Formula, System, Functional, Remark, Result
gaseous Ge(SH)4⁺, "doublet, cation of: tetrakis(sulfanyl)germane", ωB97X-D3(BJ), -, shortest central atom–ligand distance d(Ge–S) 2.156 Å; longest Ge–S distance from the central atom to a ligand 2.257 Å; minimum bond angle θ(S–Ge–S) 78 °; largest angle subtended at Ge by two S atoms 122 °
monolayer GeS in the SnS structure, "under -2% uniaxial strain along the zigzag direction, armchair lattice constant fixed, relaxed from a polar initial structure", r2SCAN+rVV10, not checked against measurements, distance from 5-fold coordinated germanium to the nearest sulfur atom 2.39 Å; largest Ge–S interatomic distance for Ge with 5 neighbours 3.46 Å